Simulation summary

[r²SCAN+rVV10] α-cristobalite SiO₂(101) with a surface fluorine density of 4.9 nm⁻², etch step (*O)SiF3 + H2O(g) → *OH + SiF3(OH)(g) (H2O breaking the last Si-O back bond; once the site has reacted with 2 HF), simulation cell of 1.63 nm² (remark: this method missed its lab check on barriers): Ea (from the adsorbed state) = 1.35 eV, ETS (relative to separated reactants) = 0.74 eV, reverse barrier from the adsorbed products = 1.14 eV